Simulation summary

We ran r2SCAN on F on O's site in amorphous In-Ga-Zn oxide (In:Ga:Zn = 1:1:4) (charge -1, as a fluoride ion, with two electrons trapped near it, with F bonded to Zn at 1.95 Å, Zn at 2.00 Å) (remark: a learned potential made the glass) and found that its highest harmonic LVM wavenumber of the defect in a rigid host is 399 cm-1 and its net atomic charge of that F from Bader analysis is -0.79 e.
When three-coordinated Si bonded to one Ge, one O and one Si near the interface of HfO2/SiO2 on Si0.75Ge0.25(001) biaxially strained to Si (0.6 Å into the Si0.75Ge0.25 from interface 1, the upper (001) face of Si0.75Ge0.25 against SiO2, total charge 0, reaction: Si-H + NH3 → Si-NH2 + H2) is calculated with HISS (remark: one path at one site in one model; the molecule starts bonded to another atom; an end point may not be fully relaxed; more than one step, with one saddle converged; not checked against measurements), the forward barrier height is 3.99 eV.
When a rutile TiO2 supercell (8 formula units) with 4 Ga and 4 Ta substituting for Ti atoms (lowest-energy configuration found, zero stress, space group P-421m, axes of the ideal rutile cell with a ≤ b) is calculated with r2SCAN+rVV10 (remark: not checked against measurements), the cell parameter a is 4.625 Å, the b is 4.625 Å, the cell length c is 3.030 Å and the volume per f.u. is 32.40 Å³.
We ran LAK on r2SCAN geometries on an O atom (bonded to 3 In; 2.95 Å from the defect) at interstitial H (charge +1; as a hydroxyl; nearest metals Ga at 2.5 Å, In at 2.7 Å, Ga at 2.9 Å, Ga at 3.2 Å and In at 3.2 Å) in amorphous In-Ga oxide (In:Ga = 3:1) (remark: such values missed their lab check; a learned potential made the glass) and found that its ¹⁷O quadrupolar coupling constant C_Q is 3.49 MHz.
When the gas-phase reaction SnMe3(NHiPr) → SnMe3 + NHiPr is calculated with a collision-limit estimate on CCSD(T)//PBE0-D3(BJ) (remark: not checked against measurements), the upper-bound log10 k(p→∞) at 200 °C, with k in s⁻¹ is -13.9, the upper-bound log10 k(p→∞) at 300 °C, with k in s⁻¹ is -8.0 and the upper-bound log10 k(p→∞) at 400 °C, with k in s⁻¹ is -3.8.
We ran HSE06-D3(BJ)//r2SCAN+rVV10 on the reaction SiHCl(g) → SiHCl* (addition to dangling bonds; the Si atom bridges the two sites) at two neighbouring atoms of a step's edge (bare Si and bare Si) on otherwise H-covered 4H-SiC(000-1) with bilayer steps (2.62 nm² cell) (remark: not checked against measurements; a structure isn't fully relaxed; its electronic state is in doubt; one of the step's bonds has already formed) and found that its E_ads before reaction (negative = bound) is -3.72 eV.
We ran r2SCAN with a full core hole on an O atom (of a hydroxyl; neighbours Ga at 1.98 Å (which has 5 O), In at 2.20 Å (6 O), Zn at 2.30 Å (5 O); H at 0.969 Å; 0.97 Å from the defect) at interstitial H (charge +1; as a hydroxyl; nearest metals Zn at 2.5 Å, Ga at 2.5 Å, In at 2.6 Å, Zn at 2.6 Å and In at 2.9 Å) in amorphous InGaZnO4 (a-InGaZnO4) (broadening of 1 eV, energy axis shifted so the ZnO peak matches experiment) (remark: not checked against measurements; a learned potential made the glass; includes a lasting rearrangement of the glass) and found that its cross section at the 1st of 2 maxima in the O K-edge NEXAFS spectrum is 1.19 Mb and its maximum cross-section σ_max of O K-edge absorption peak 2 of 2 is 0.96 Mb.
We ran r2SCAN-D4//ωB97X-D3(BJ) on the abstraction reaction SiH2Cl2 + CH3 → SiH2Cl + CH3Cl in the gas phase and found that its ΔH_rxn at 298 K is 115.8 kJ mol⁻¹.